Computed values

RPBE gives hexagonal KMo₂AgC₂ (P-6m2, no. 187) (uniaxial strain ε = +1.5% along [0001]) a density of electronic states g(E) within roughly 0.2 eV on either side of the Fermi level of 0.682 states/eV per atom, a ΔE vs. the undeformed cell of 1.815 meV per atom and an applied uniaxial stress (σ > 0 for tension) of 2.166 GPa.
rSCAN predicts that rock-salt CdTe has a density of electronic states g(E) within roughly 0.2 eV on either side of the Fermi level of 0.351 states/eV per atom and an average electron speed at the Fermi level of 5.055 10⁵ m/s.
DFT-PBEsol gives rhombohedral CuSbTe₂ (R-3m, no. 166) a density of electronic states g(E) within roughly 0.2 eV on either side of the Fermi level of 0.344 states/eV per atom and an average electron speed at the Fermi level of 8.719 10⁵ m/s.
PBE+D3(BJ) predicts that rhombohedral ZrBr (R-3m, no. 166) (+2.4% biaxial strain in (0001), no Poisson relaxation) (remark: doubtful) has a density of electronic states g(E) within roughly 0.2 eV on either side of the Fermi level of 0.172 states/eV per atom.
DFT-PBE gives cubic Ni₄N (P-43m, no. 215) a density of electronic states g(E) within roughly 0.2 eV on either side of the Fermi level of 0.891 states/eV per atom.
DFT-PBE gives orthorhombic ordered CaZrS₀.₅Se₂.₅ (Amm2, no. 38) a density of electronic states g(E) within roughly 0.2 eV on either side of the Fermi level of 0.123 states/eV per atom.
DFT-PBEsol predicts that CdVSb2 (R3m) has a density of electronic states g(E) within roughly 0.2 eV on either side of the Fermi level of 0.876 states/eV per atom, an average electron speed at the Fermi level of 2.756 10⁵ m/s, a spin polarization near EF of 22.44 % and a maximum local spin moment of 1.771 μB.
DFT-PBEsol predicts that hexagonal MoCrC₂ (P6₃/mmc, no. 194) (remark: doubtful: the average over energy may be far from the value at the Fermi level itself, and can even change the other way) has a density of electronic states g(E) within roughly 0.2 eV on either side of the Fermi level of 0.313 states/eV per atom.
DFT-PBE predicts that rhombohedral CoMo (R-3m, no. 166) (remark: not the ground state) has a density of electronic states g(E) within roughly 0.2 eV on either side of the Fermi level of 1.178 states/eV per atom, an average electron speed at the Fermi level of 4.356 10⁵ m/s, a spin polarization near EF of -8.90 % and a maximum local spin moment of 0.675 μB.
DFT-PBEsol predicts that NbMoAs2 (Pmm2) has a density of electronic states g(E) within roughly 0.2 eV on either side of the Fermi level of 0.427 states/eV per atom and an average electron speed at the Fermi level of 4.026 10⁵ m/s.
DFT (LDA) gives hexagonal ordered CrP₀.₅Sb₀.₅ (P-6m2, no. 187) (remark: not the ground state) a density of electronic states g(E) within roughly 0.2 eV on either side of the Fermi level of 0.792 states/eV per atom, an average electron speed at the Fermi level of 2.716 10⁵ m/s, a spin polarization near EF of 15.57 % and a maximum local spin moment of 2.605 μB.
revPBE predicts that trigonal TaWSSe₃ (P3m1, no. 156) has a density of electronic states g(E) within roughly 0.2 eV on either side of the Fermi level of 0.441 states/eV per atom.